Q: What does r2SCAN meta-GGA give for the (110) surface of Bi4Ge3O12 (I-43d)?
A: The ionization potential is 6.61 eV.

Q: What does r2SCAN meta-GGA give for the chalcopyrite BeGeN₂(110) surface?
A: The ionization potential is 6.19 eV.

Q: What does r2SCAN+rVV10 give for the (210) surface of CdZn3S4 (Pmn21)?
A: The ionization potential is 6.21 eV.

Task: estimate the r2SCAN meta-GGA result for the Mg₂Al₄B₂O₁₁(001) surface (C2/c, monoclinic).
Answer: ionization potential 5.47 eV

Q: What does r2SCAN+rVV10 give for the Sr₅Y₂O₈(130) surface (Cmcm, orthorhombic)?
A: The ionization potential is 3.49 eV.

Task: estimate the r2SCAN meta-GGA result for the chopinite magnesium phosphate(001) surface (P2₁/c, monoclinic).
Answer: ionization potential 8.28 eV

Q: What does r2SCAN+U give for the orthorhombic La₂TiO₅(210) surface?
A: The ionization potential is 6.06 eV.

Q: What does r2SCAN+U+rVV10 give for a (010) slab of copper(II) nitrate (Cu(NO₃)₂) (Fdd2, orthorhombic)?
A: The ionization potential is 7.77 eV.

Q: What does r2SCAN meta-GGA give for the Sr₂Si₃O₈(001) surface (P2₁/c, monoclinic)?
A: The ionization potential is 4.14 eV.

Q: What does r2SCAN meta-GGA give for the (010) surface of CdSc4Hf(AsO4)6 (Cm)?
A: The ionization potential is 7.87 eV.

Task: estimate the r2SCAN+rVV10 result for the ordered Mg₀.₅Cd₀.₅SiP₂(010) surface (Pc, monoclinic).
Answer: ionization potential 5.74 eV

Q: What does DFT (PBEsol) give for the PtGe₃O₈(20-1) surface (C2/m, monoclinic)?
A: The ionization potential is 6.95 eV.

Q: What does r2SCAN+rVV10 give for the SiBCP(11-20) surface (R3m, rhombohedral)?
A: The ionization potential is 5.40 eV.

Task: estimate the r2SCAN meta-GGA result for the brannerite-type zinc metavanadate(201) surface.
Answer: ionization potential 8.51 eV

Task: estimate the r2SCAN+rVV10 result for the Cu₂CdSiS₄(100) surface (Pnma, orthorhombic).
Answer: ionization potential 5.31 eV

Q: What does r2SCAN meta-GGA give for the MgGa₂GeN₄(110) surface (Pmn2₁, orthorhombic)?
A: The ionization potential is 5.33 eV.